Crystal	Symmetry	Theory	Calculated E_g [eV]
Sr2Bi2Te5	P-3m1	rev-vdW-DF2	0.55